| formula | symmetry | case | theory | remark | result |
|---|---|---|---|---|---|
| F_O in amorphous In-Ga-Zn-O (In:Ga:Zn = 3:1:2) | - | in place of an O atom that had three In neighbors at 2.09, 2.10 and 2.15 Å, Fermi level at the bottom of the conduction band, with 1/2 F2 and 1/2 O2 as references | HSE06 (relaxed in HSE06) | a learned potential made the glass; not checked against measurements; one site in one model | formation energy (charge +1) -0.99 eV |
| bare Ru(0001) | - | Mo atom (in F5Mo; bonded to 5 F, and to Ru of the surface) of the adsorbed product of the step MoF6 → MoF5* + F*, coverage 0.99 per nm² | r2SCAN ΔSCF on r2SCAN+rVV10 geometries | not checked against measurements; the product may have lower forms; less sure for a transition metal in a compound | core-level Mo 3d5/2 binding-energy shift (relative to Mo bonded to 6 F in gaseous MoF6, after adding the adsorbate-free surface's work function) -8.62 eV; initial-state part of the Mo 3d5/2 shift (relative to Mo bonded to 6 F in gaseous MoF6, after adding the adsorbate-free surface's work function) -4.19 eV; final-state (screening) part of the Mo 3d5/2 shift (relative to Mo bonded to 6 F in gaseous MoF6, after adding the adsorbate-free surface's work function) -4.43 eV |
| a bilayer of WSSe (Se-W-S from the bottom) on MoSSe (S-Mo-Se from the bottom) in AbA AcA stacking | - | sites lettered from the bottom, anions in capitals, strained to a common lattice | optB86b-vdW | not checked against measurements; sensitive to the choice of valence shells | energy relative to AbA BaB stacking 69.38 meV per unit cell; interlayer spacing between the facing atomic planes 3.771 Å |
| AlN (10-10) surface, bare before adsorption, with 2.2 × 10¹⁴ F atoms/cm² adsorbed | - | reaction HF(g) → F(surface) + 1/2 H2(g), 0.93 nm² surface cell | r2SCAN+rVV10 | not checked against measurements | mean reaction energy (from zero up to this coverage) -1.26 eV |
| C segregated interstitially to the Σ9 (114)[1-10] STGB in bcc W | - | one C atom per 0.21 nm² of GB area, tension normal to the GB at 0 K, lateral lattice parameters fixed, 34-site bicrystal, minimum width 4.5 Å, GB spacing 13 Å, strain relative to the length of the clean bicrystal | r2SCAN | - | distance between the C-W neighbours that the load stretches most (at the highest stress) 2.68 Å; radius of the largest void, to the nearest nucleus (at the highest stress) 2.2 Å; largest lateral slip between neighbouring atoms (at the highest stress) 0.1 Å |
| fivefold-coordinated site on GaF3(01-12) | - | reaction Ga* + F* + CH3OH(g) → Ga(OCH3)* + HF(g) at a top Ga atom (originally bonded to 5 F), 2.01 nm² surface cell | RPBE//r2SCAN+rVV10 | not checked against measurements | reaction energy of the ligand's uptake 0.07 eV |
| zinc blende BP | F-43m | Sn substituting for P (SnP) | HSE06 | not checked against measurements | zero phonon line (electron capture at charge 0) 1.50 eV |
| O vacancy near the Si(001)/SiO2 boundary (model no. 2) | - | site in the amorphous SiO2 film, 5.2 Å off interface 1, CN = 2 (Si) | r2SCAN | one site in one model; one charge is only metastable; the same calculation in HSE06 missed its lab check | transition level above valence band of Si (+2/0) -0.87 eV; transition level above valence band of Si (+1/0) -1.92 eV |
| P substituting for one Al atom at a depth of 4.7 Å in Al(111) | - | - | r2SCAN+rVV10 on rescaled rev-vdW-DF2 geometries | the same calculation in rev-vdW-DF2 missed its lab check on pure metals | substitution energy (P taken from gaseous PH3 minus 3/2 H2, Al returned to solid Al) 0.47 eV |
| monoclinic (P21/c) HfO2 with Ti on 6.25% of the cation sites | - | clamped to the polar phase's (111) plane at 0% biaxial strain, in its own lowest orientation, one quasi-random Hf30Ti2O64 cell | LDA | not checked against measurements; the monoclinic phase is strongly distorted | shortest edge of the pseudocubic cell 4.994 Å; middle edge of the pseudocubic cell 5.103 Å; longest edge of the pseudocubic cell 5.323 Å |
| Au | Fm-3m | Pb substituting for Au at the unstable stacking fault for 1/6[11-2] slip on (111) | r2SCAN | not checked against measurements | segregation energy (on the site nearest the fault plane, negative if bound) -0.139 eV; change in the fault energy per 1% of sites (estimated for a dilute random solution) -2.8 mJ/m² |
| cubic In2O3 (space group Ia-3) in which Sc replaces 3.12% of the In atoms (9.5×10²⁰ cm⁻³) | - | periodic array of neutral dopants, site beside 6 O, at the undoped r2SCAN lattice, site symmetry 2 | r2SCAN | not checked against measurements; another form is close in energy, and other methods may prefer it | mean nearest-neighbor distance of Sc 2.148 Å; shortest nearest-neighbor distance of Sc 2.096 Å; longest nearest-neighbor distance of Sc 2.205 Å; displacement of Sc from the lattice site 0.00 Å; mean nearest-neighbor distance of the replaced atom in the undoped host 2.189 Å; mean linear lattice strain if the cell were freed -0.081 % |
| amorphous InGaZnO4 of low density (5.53 g/cm³) | - | Ga atom (neighbours O at 1.84, 1.89, 2.03 and 2.09 Å; H at 1.62 Å; nearest metal Zn at 2.80 Å; 1.62 Å from the defect) at interstitial H (charge -1; as H on metal; nearest metals Ga at 1.6 Å, Zn at 2.0 Å, Ga at 2.6 Å, Zn at 3.1 Å and In at 3.2 Å) | HSE06 ΔSCF on r2SCAN geometries | not checked against measurements; a learned potential made the glass; usually not the lowest form at this charge; without the cell's charged background, about 0.2 eV higher per unit of positive charge | core-level Ga 2p binding-energy shift (relative to its element's mean in the defect-free film) -0.33 eV |
| N on O's site in amorphous In-Ga oxide (In:Ga = 1:5) | - | at an O site originally bonded to Ga at 1.84 Å, Ga at 1.84 Å, Ga at 1.92 Å | r2SCAN | a learned potential made the glass; not checked against measurements, and a related check on crystals missed; the RPA puts such levels lower in energy; one site in one model; includes a lasting rearrangement of the glass | transition level below conduction band (+1/-1) 0.85 eV |
| fluorosilicate glass (SiOF) with 7% F (modelled as Si36F8O68) | - | reaction Si-O + H2 → Si-H + H-O of one molecule with one Si-O bond, at one 1.62 Å bond picked for a low transition state, with the attacked Si bonded to 1 F and 3 O, and the leaving O to 2 Si at an angle of 135° to the bond | r2SCAN+rVV10 | barely checked against measurements; the glass is a bond-switching model; probably about 0.2 eV too low, to judge by coupled cluster on molecules | transition-state energy (relative to the free gas and the empty glass) 2.31 eV; activation barrier (from the molecule's lowest state beside the bond) 2.41 eV |
| triply charged cation [Cr(C2H7NO)(H2O)5]³⁺ in water | - | octahedral, quartet, ligand bound by 1 alcohol O, protonated at amine N; ligand, in any protonation state: ethanolamine | B3LYP-D4/C-PCM with 12 explicit outer waters | - | mean bond length from Cr to the ligand's alcohol O 1.894 Å; mean bond length from Cr to water 2.029 Å; number of hydrogen bonds donated to the outer waters 12; number of hydrogen bonds accepted from the outer waters 4 |